Computed values

Compound, Space group, System, Functional, Remark, Result
rhombohedral PbZrO3, "R-3c, no. 167", -, N12, -, E_f -2.47 eV/atom
rhombohedral ordered Sn0.5Si0.125Ge0.375, "R3m, no. 160", uniaxial strain ε = +1.5% along [0001], GFN1-xTB (tight binding), -, strain energy 1.327 meV/atom; uniaxial tensile stress (negative in compression) 1.136 GPa
monoclinic CuPd4Se, "C2/m, no. 12", -, TM, doubtful: it includes the strain energy of another functional's geometry, E_f -0.09 eV/atom
triclinic Ga2Si4O11, "P-1, no. 2", -, rev-vdW-DF2, -, computed VBM–CBM gap 3.44 eV
tetragonal ordered HgSe0.2Te0.8, "I-4m2, no. 119", -, vdW-DF2, -, E_f -0.10 eV/atom
Hg4ZnSe4Te, Imm2, -1% biaxial strain in the (001) plane, Stillinger-Weber (force field), -, strain energy 1.094 meV/atom; direction-averaged in-plane stress σ_ip (positive for tension) -0.625 GPa
TlGaSeTe, P-6m2, -, HSE06+D3(BJ), doubtful: the gap is so narrow that the bands may be inverted, electron band mass 0.05 m0
tetragonal HfRhIn5, "P4/mmm, no. 123", -, HSEsol, -, density of states N(E) averaged over approximately E_F ± 0.2 eV 0.303 states/eV per atom
orthorhombic Ni4Ru3Al, "Pmmm, no. 47", "biaxial ε_∥ = +1.5%, (001) plane", r2SCAN, -, density of states N(E) averaged over approximately E_F ± 0.2 eV 1.163 states/eV per atom; strain energy 4.723 meV/atom; direction-averaged in-plane stress σ_ip (positive for tension) 3.967 GPa
BaCoSn3, I4mm, -, PBEsol+DMFT, -, largest paramagnetic-state d-shell local moment at long times 0.209 μB; instantaneous d-shell moment (maximum over sites) 1.383 μB; mass enhancement factor 1.306
2H-WTe2, -, -, r²SCAN+rVV10, -, computed lowest direct band-gap energy E_dir 1.062 eV
triclinic C10H8Br2F2N2Pt, "P-1, no. 2", at 0.5 GPa, DD-RSH-CAM, -, computed lowest direct band-gap energy E_dir 5.211 eV
orthorhombic Hf2AlSi2, "Immm, no. 71", -, r2SCAN, -, E_f -0.67 eV/atom
BaSr3O3, Imm2, +0.5% biaxial strain in the (001) plane, BEEF-vdW, -, electron band mass 0.31 m0
orthorhombic Ag2GeSiTe4, "Aem2, no. 39", -, MACE-MPA-0 (machine-learned potential), -, V/N 33.2 Å³ per atom
tetragonal RhAg3Cu4, "I4/mmm, no. 139", -, r2SCAN, without LO-TO splitting, maximum zone-center phonon frequency (no LO-TO splitting) 217 cm^-1
monoclinic PbBiTe3, "P21/m, no. 11", -, HSE06, doubtful: it includes the strain energy of another functional's geometry, E_f -0.22 eV/atom
trigonal PbMgS2, "P3m1, no. 156", -, optB86b-vdW, -, orientationally averaged effective hole mass (harmonic average) 0.654 m0
HfZrTaS6, Cm, -, r²SCAN+D3(BJ), -, density of states N(E) averaged over approximately E_F ± 0.2 eV 0.316 states/eV per atom; modulus of rigidity (Hill average) 29.32 GPa; VRH-averaged elastic modulus E 71.21 GPa; Hill-averaged Poisson ratio 0.214
tetragonal Sc5Ag4Al, "P4/mmm, no. 123", -, PBEsol, -, E_f -0.34 eV/atom
half-Heusler URhSb, -, -, BEEF-vdW, -, V/N 23.9 Å³ per atom
tetragonal Sr4Bi2S, "I4/mmm, no. 139", -, PBEsol, -, bulk modulus B 34 GPa
tetragonal AuAlS2, "P42/m, no. 84", -, r²SCAN+D3(BJ), doubtful: it relaxed to a cell whose proportions differ from the given one's by over 8%, computed VBM–CBM gap 3.29 eV
rhombohedral MgAl10O16, "R3m, no. 160", "+1.6% uniaxial deformation along [1-100], cell otherwise fixed", GW (G₀W₀@r²SCAN), -, computed VBM–CBM gap 7.42 eV